First-principles data

low-cristobalite SiO2(101) (single-silanol coverage: 4.9 nm⁻²), band of the bend of OH bonded to B (mixed with the symmetric B-O stretch of OH bonded to B; the 3rd highest in wavenumber of 3 such; one mode per cell) at the reacting site before the step B-O-H* + Hf(NMe2)4 → B-O-Hf(NMe2)3* + HNMe2 (earlier: BCl3 binds at O-H and loses Cl as HCl, then H2O replaces the grafted group's Cl with OH, releasing HCl (twice)), 1.6 nm² cell | r2SCAN+rVV10 (remark: such values missed their lab check in r2SCAN+rVV10) | ν̃_harm 993 cm^-1